DFT-PBEsol run on hexagonal IrCu3 (#194), (10-10) facet, 9.0 Å thick finished: work function φ = 4.99 eV
HISS run on tetragonal Ti3Ta2Ru4Co (#99), (110) facet, 6.4 Å thick finished: work function φ = 4.71 eV
DFT (r2SCAN) run on tetragonal RuRh4Al5 (#123), (110) facet, 4.2 Å thick finished: work function φ = 4.80 eV
hybrid DFT (HSE06) run on hexagonal Ti4AuAsN2 (#187), (11-20) facet, 6.1 Å thick finished: work function φ = 3.58 eV
DFT-PBEsol run on YHf2N3, (11-20)-oriented film, roughly 10 angstroms thick, using the ordered phase's crystallographic axes, outermost yttrium atoms replaced by scandium finished: work function φ = 2.99 eV
vdW-DF-cx run on RhNiCuZn (F-43m), (110) surface, 4.1 Å film (remark: doubtful) finished: work function φ = 4.74 eV
DFT-PBEsol run on CrMo2CN2 (P-6m2), (11-20) surface, 8.5 Å film finished: work function φ = 4.43 eV
DFT (r2SCAN) run on orthorhombic Hf2TaNbGe2 (#71), (001) facet, 7.3 Å thick finished: work function φ = 3.22 eV